{"compound": "gaseous LaHCl2", "system": "name: dichlorohydridolanthanum", "method": "ωB97X-D3(BJ)", "d(La–H) [angstrom]": 2.121, "center–ligand internuclear distance R(La–Cl) [angstrom]": 2.594, "Cl–La–Cl interatomic angle [deg]": 120, "Cl–La–H angle [deg]": 114}